Calculated properties

compound & space group & system & functional & remark & result \\
\hline
Cu & Fm-3m & cleavage through a sheet of Sn on Cu sites in the (111) plane, 6.03 Sn per nm² or 1 per 3 primitive cells of the plane, neutral cell, cut between atomic planes 2.06 Å apart & r²SCAN & - & cohesive stress at a rigid separation of 0.25 Å 11.7 GPa; cohesive stress at a rigid separation of 0.45 Å 14.0 GPa; cohesive stress at a rigid separation of 0.49 Å 14.1 GPa; cohesive stress at a rigid separation of 0.65 Å 13.4 GPa; cohesive stress at a rigid separation of 0.9 Å 11.3 GPa; cohesive stress at a rigid separation of 1.4 Å 6.48 GPa \\
amorphous Al$_{2}$O$_{3}$/amorphous InGaZnO$_{4}$ heterostructure & - & Al atom (bonded to 4 O at 1.73 to 1.79 Å; 2.3 Å from the defect's centre; 3.4 Å into the amorphous Al2O3 from the interface) at an O vacancy with added H (charge +3; 3.4 Å into the amorphous Al2O3 from the interface) in a stack & HSE06 ΔSCF & atoms' shifts narrowly missed their lab check; one small model of the interface; includes a wider rearrangement of the stack; atoms move off their sites; the passivant doesn't stay bonded at the defect; the frozen core made Al's shifts 12% off in test molecules & Al 2p binding energy shift relative to the average inside the defect-free amorphous Al$_{2}$O$_{3}$ 0.34 eV \\
gas-phase ion-pair formation e⁻ + CrO2H(NMe2) → Cr(O)H(NMe2)⁺ + O⁻ + e⁻ & - & - & ωB97M-V//ωB97X-D3(BJ) & not checked against measurements; unsure, as CCSD(T) disagrees; the double hybrid and the other functionals disagree; spin-contaminated & minimum energy thermochemically required for the reaction at 0 K 11.51 eV \\
amorphous In-Ga-Zn-O (In:Ga:Zn = 3:1:2) & - & O atom (neighbours Zn at 1.95 Å (which has 4 O), In at 2.05 Å (5 O), In at 2.06 Å (6 O)), defect-free, quenched sample 7, 1 eV broadening, energy scale calibrated to ZnO's measured peak & r²SCAN with half a core hole & not checked against measurements; a learned potential made the glass & O K-edge σ$_{abs}$ at peak 1 of 3 0.99 Mb; O K-edge absorption cross section at the 2nd of 3 peaks 1.03 Mb; peak absorption cross section σ$_{peak}$ at the oxygen K edge (3rd peak out of 3) 0.41 Mb \\
reaction Hf(MeCp)(NH3)* → Hf(MeCp)(NH2)* + H* on Hf/N-terminated HfN(100) & - & - & rev-vdW-DF2 & the barrier may be too low, as DFT didn't follow the whole path & breaking N-H bond distance at the TS 1.22 Å; transition-state imaginary-mode wavenumber with immobile slab atoms, sign dropped 1032 cm^-1; net Bader charge of the adsorbate at the transition state 0.00 e; change in forward activation energy on including zero-point energy -0.15 eV \\
amorphous oxide of In and Ga in the atomic ratio 1:1 & - & In atom (bonded to 6 O; 3.83 Å from the defect) at an O vacancy holding one H (charge +1; as H on metal; the missing O was bonded to 1 In and 2 Ga; nearest metals Ga at 1.6 Å, In at 2.2 Å, Ga at 2.8 Å, In at 3.4 Å and Ga at 3.6 Å) & HSE06 on r²SCAN geometries & such values missed their lab check, which had only other elements; a learned potential made the glass; includes a lasting rearrangement of the glass & ¹¹⁵In NQCC (C_Q) 367 MHz \\
zinc-blende ZnS(110), with one H2S for each top Zn, a third of them split into SH and H & - & recoil ejection of H2S from the surface, kick along the outward normal to the group H2S as a whole, which has 1 S-Zn bond to the surface and whose S lies 0.76 Å below the highest atom, 1.22 nm² cell at 0 K & r²SCAN & - & interatomic distance in the S–Zn bond to the surface before momentum transfer 2.47 Å; mean d_S-H within the group before the kick 1.37 Å; net charge of the group from Bader analysis before the impulse 0.06 e; initial Bader charge of the S recoil atom -0.15 e; avg. Bader charge (bonded Zn neighbors, pre-kick) 0.92 e \\
amorphous In-Ga oxide (In:Ga = 1:5) & - & Ga atom (bonded to 4 O; 3.85 Å from the defect) at an O vacancy (charge 0; the missing O was bonded to 1 In and 2 Ga; nearest metals Ga at 1.3 Å, Ga at 1.8 Å, In at 2.4 Å, Ga at 3.3 Å and Ga at 3.6 Å) & LAK on r²SCAN geometries & such values missed their lab check; a learned potential made the glass & C_Q(⁷¹Ga) -16.8 MHz \\
monoclinic ZrO$_{2}$ & P2$_{1}$/c & Ge in an interstitial position, in the lowest form on its migration path & HSE & a rival form or path lies close; not checked against measurements & algebraically smallest eigenvalue of P$_{ij}$, the elastic dipole tensor, in the 0 charge state (positive if the crystal expands) 7.2 eV; median of the three elastic dipole tensor eigenvalues for the defect with charge 0 (positive when the crystal tends to expand) 18.4 eV; largest eigenvalue of the defect force-dipole tensor at charge 0 (positive when the defect expands the lattice) 24.8 eV \\
ZrB2 & P6/mmm & O migration by the interstitial mechanism, at the highest saddle for diffusion in three dimensions, O next to 2 B and 3 Zr & r²SCAN & rough, from a coarse k-mesh & relaxation volume 10.7 Å³ \\
MoF$_{2}$* + H* → MoF* + HF* step on the (110) facet of tetragonal-phase MoSi$_{2}$ with Mo/Si termination & - & - & harmonic transition-state theory on rev-vdW-DF2 & this method missed its lab check on barriers; the saddle is only one stage's, and another may be higher; DFT didn't follow the whole path & log10 of the forward rate constant in s⁻¹ at 200 °C, per site at unit coverages -2.3; log10 of the forward rate constant in s⁻¹ at 300 °C, per site at unit coverages 0.5; log10 of the forward rate constant in s⁻¹ at 400 °C, per site at unit coverages 2.5; log10(k$_{rev}$/s⁻¹) at 300 °C, per site at unit coverages 11.3 \\
NbC & Fm-3m & Si migration by the vacancy mechanism, on Nb's site, paired with a vacancy of Nb & HSE06 on r²SCAN geometries & not checked against measurements; a hybrid on so coarse a k-mesh is unreliable in a metal; activation energies built on it missed their lab check & activation energy for migration in three dimensions 3.70 eV \\
interstitial O near the interface of Hf$_{0.5}$Zr$_{0.5}$O$_{2}$/SiO$_{2}$ on Si(001) & - & 0.9 Å into the amorphous SiO2 from interface 1, the upper (001) face of Si against SiO2, bonded to 2 Si at charge +1, bonded to 2 Si at charge -2 & HSE & one site in one model; shallow levels aren't counted; the defect moves or rebonds away from this site; its depth differs with its charge & single stable charge state over the full range of E$_{F}$ in the Si gap -2 e \\
zinc-blende GaAs & F-43m & Ti on Ga's site, charge -1, 2 unpaired electrons, no free-carrier scattering, 1e20 defects/cm³ & HSE06 (partly with r²SCAN force constants) + T-matrix and Boltzmann transport & the same calculation in r2SCAN missed its lab check on dopants that give free carriers; the defect's scattering is probably a little low; leaves out scattering by the defect's spin or reorientation; from a small supercell, whose images affect the defect strongly & lattice contribution to the thermal conductivity at 200 K 43.6 W/(m·K); lattice contribution to the thermal conductivity at 400 K 24.0 W/(m·K); lattice contribution to the thermal conductivity at 600 K 16.4 W/(m·K) \\
reaction Ir(MeCp)(cod)* → Ir(MeCp)* + cod* on Ir(211) precovered with 7.7 CO per nm² & - & 1.82 nm² cell, cod: 1,5-cyclooctadiene & RPBE//rev-vdW-DF2 & a lower path may have been missed; DFT didn't follow the whole path & saddle-point energy with respect to the gaseous reactant 5.10 eV \\
isolated Ag adatom on Ti(0001) under 3% biaxial tensile strain & - & - & transition-state theory on PBEsol & not checked against measurements; only a scale, as the barrier is under 3 kT & single-path hopping rate in the most favorable direction at 25 °C 2e+11 s⁻¹; single-path hopping rate in the most favorable direction at 100 °C 3.1e+11 s⁻¹; single-path hopping rate in the most favorable direction at 250 °C 5e+11 s⁻¹; single-path hopping rate in the most favorable direction at 400 °C 6.4e+11 s⁻¹ \\
bare CoSi$_{2}$(111) slab whose topmost trilayer is Si–Co–Si & - & surface Si atom (bonded to 3 Co and 3 Si, and to Cl of the adsorbate; 0.1 Å below the adsorbate-free surface's top heavy atom) beside reacted GaCl3 (split into Cl2Ga (on Co and Si) and Cl (on Co and Si)), coverage 0.91 per nm² & r²SCAN on r²SCAN+rVV10 geometries & other products may be lower & Bader atomic charge q(Si) in the electronic ground state 0.95 e; final-state Bader charge of Si, including the core-hole charge 0.02 e \\
amorphous In-Ga-Zn-O (In:Ga:Zn = 2:3:1) & - & O atom (neighbours Ga at 1.84 Å (which has 4 O), Ga at 1.86 Å (4 O), In at 2.14 Å (5 O); 2.4 Å from the defect) at interstitial H (charge -1; as H on metal; nearest metals Ga at 1.9 Å, In at 1.9 Å, Ga at 3.0 Å, Ga at 3.2 Å and Ga at 3.3 Å) & r²SCAN & not checked against measurements; a learned potential made the glass; usually not the lowest form at this charge; without the cell's charged background, about 0.2 eV higher per unit of positive charge; with the core hole its sign may differ & initial-state chemical shift of the O 1s binding energy from its mean in the defect-free film -0.38 eV; initial-state contribution to the O 1s binding energy shift, referenced to the same atom with no defect present -1.03 eV \\
monoclinic HfO$_{2}$ & - & complex formed by substitutional Ti on the Hf site and N in an interstitial position, charge -1, on the O site with 3 Hf at 2.04 to 2.14 Å & r²SCAN & - & Bader effective charge of an individual O atom at a distance of 2.9 Å from the defect center -1.34 e; Bader effective charge of an individual Hf atom at a distance of 3.0 Å from the defect center 2.61 e; Bader effective charge of an individual O atom at a distance of 3.2 Å from the defect center -1.27 e; average net Bader charge of 3 oxygen atoms at a distance of 3.4 Å from the defect centre -1.31 e; Bader effective charge of an individual Hf atom at a distance of 3.6 Å from the defect center 2.65 e; Bader effective charge of an individual Hf atom at a distance of 3.7 Å from the defect center 2.64 e \\
pristine Pt(111) & - & ordered monolayer of the phosphonic acid C10H6F17O3P (R-PO(OH)2 → RPO3H* + ½ H2, R = 1H,1H,2H,2H-perfluorodecyl), 3.75 molecules per nm², 1 per cell & optB88-vdW on rev-vdW-DF2 geometries & not checked against measurements; noisy by about 0.05 eV & bare-surface work function Φ$_{0}$ 6.00 eV \\
Si(100)-(2×1) slab with one OH at the same end of every dimer in a row and one H at the opposite end & - & N atom (bonded to 2 C and Al; one of 2 alike) of intact adsorbed Al(NMe2)3, coverage 0.85 per nm² & PBEsol ΔSCF on r²SCAN+rVV10 geometries & not checked against measurements; the surface is metastable, as it has a lower form; at best metastable, as a reacted form is lower & N 1s CLS (reference: N bonded to 2 C and Al in gas-phase Al(N(CH3)2)3) -1.74 eV \\
hexagonal BN & - & vacancy on the B sublattice, net spin 1 μB at charge -2 and 0 μB at charge -3, in a metastable form at charge -2 & DD-r²SCAN & an unsure charge correction & (3−/2−) thermodynamic transition level above the valence band edge 5.04 eV; (3−/2−) thermodynamic transition level below the conduction band edge 1.70 eV \\
bare Ru(10-10) following iodine adsorption, 8.7 × 10¹⁴ cm⁻² I added & - & reaction HI(g) → I(surface) + 1/2 H2(g), 0.92 nm² cell & rev-vdW-DF2//r²SCAN+rVV10 & r2SCAN+rVV10 missed its lab check; its electronic state is in doubt; r2SCAN+rVV10's magnetism here may be an artefact & mean energy of reaction for building up this coverage from zero -1.93 eV \\
beta-Ga$_{2}$O$_{3}$ & - & complex formed by substitutional Ca on the Ga site and the Ga self-interstitial, in its lowest form at each charge & HSE & not checked against measurements & (0/2+) thermodynamic transition level above the valence band edge 3.97 eV; dε(+2/0)/dP, referenced to the VBM 41 meV/GPa; ∂(E$_{CBM}$ − ε(+2/0))/∂P 5 meV/GPa \\
rocksalt-structured GaN with 16.7% of its cation sites taken by Be and 16.7% by Hf & - & stress-free, one quasi-random Ga32Be8Hf8N48 cell & GGA-PBEsol & not checked against measurements & unit-cell edge length a 4.280 Å \\
BiSbTe$_{3}$ & P2/m & Pt in an interstitial position, an ordered alloy, in the growth that favours it most, with chemical potentials relative to the elements of -1.14 eV for Pt & r²SCAN+rVV10 with HSE06 band edges & an unsure finite-size correction; a lower state may be missing; the defect may not keep this charge in a larger cell; not checked against measurements & E$_{f}$(q = +4, E$_{F}$ = E$_{VBM}$) 2.29 eV; E$_{f}$(q = +3, E$_{F}$ = E$_{VBM}$) 2.17 eV; E$_{f}$(q = +1, E$_{F}$ = E$_{VBM}$) 2.01 eV \\
Si nitride Si-N bond cleavage by HF$_{2}$⁻ (SiF$_{3}$-NHSi(NH$_{2}$)$_{3}$ cluster, aqueous phase) & - & 3 further explicit waters, etchant at 1 mol/L, associative path & PBE0-D3(BJ)/SMD//B3LYP-D4 & this method missed its lab check; the change with temperature is unreliable; another path, with a much lower barrier, may be taken instead; ωB97M-V's Si-N barriers are far below those from measured etch rates & log₁₀(k$_{TST}$/s⁻¹) per bond (80 °C, [etchant] = 1 M) 5.9 \\
a shorted capacitor of polar (Pca21) Hf0.5Zr0.5O2 (001) between W(110) electrodes & - & 8 cation planes thick, ordered alloy, bcc W strained to fit the film, abrupt single-domain model, polarization counted from cubic fluorite, with 1/2 H added for each outermost cation at its top interface, at the top electrode & PBEsol on r²SCAN+rVV10 geometries & the same calculation in r2SCAN+rVV10 missed its lab check; includes any change in the interface's bonding & ΔΦ$_{B}$ for electrons (P away from electrode − P toward electrode) -0.11 eV \\
(0001) surface of β-Si$_{3}$N$_{4}$ bearing 6.0 NH$_{2}$ and 6.0 NH per square nanometer & - & band of the Mo-N stretch of N bonded to two C and Mo (mixed with the skeletal bend at C bonded to three C and N; the lower in wavenumber of 2 such; one mode per cell) at the reacting site after the step N-H* + Mo(NtBu)2(NMe2)2 → N-Mo(NtBu)2(NMe2)* + HNMe2, 1.5 nm² cell & r²SCAN+rVV10 & such values missed their lab check in r2SCAN+rVV10; the product may have lower forms; less sure, as it couples to atoms that were held & band position (harmonic approximation) 541 cm^-1; ω$_{harm}$ (D in place of H) 486 cm^-1 \\
hydroxylated Al$_{2}$O$_{3}$(0001) of the α phase, with 15.3 bridging OH groups per nm² & - & reaction O-H* + GeH4 → O-GeH3* + H2 (first ligand exchange), 1.37 nm² cell & r²SCAN+rVV10 & - & length of the new germanium–oxygen bond in the reaction product 1.76 Å \\
3C-SiC & F-43m & complex formed by substitutional Al on the Si site and a vacancy on the C sublattice, 3C polytype, charge 0, spin 1/2, about Cs symmetry, nucleus: C with 4 Si at 1.86 to 1.89 Å, 4.88 Å from the atom with the most spin, mean of 2 alike & DD-PBE0 on HSE06 geometries & - & ¹³C Fermi contact term a 25.6 MHz; dipolar ¹³C hyperfine coupling constant T (A∥ = a$_{iso}$ + 2T) 3.44 MHz; integrated spin magnetization in the atom's Voronoi volume 0.036 electrons \\
clean AlN(10-10) & - & reaction C3H8(g) → CH(CH3)2* + H* (dissociative adsorption; CH(CH3)2 goes to the Al atom and H to the N atom) at two top atoms that face each other across a trough (bare Al and bare N), 1.23 nm² cell & rev-vdW-DF2//r²SCAN+rVV10 & r2SCAN+rVV10 missed its lab check on barriers & E$_{act}$ (adsorbed reactants → TS) 0.54 eV; saddle-point energy relative to the reactant asymptote 0.01 eV; energy barrier in the reverse direction 1.01 eV; overall ΔE‡ (greatest rise from any state to any that follows it) 0.54 eV \\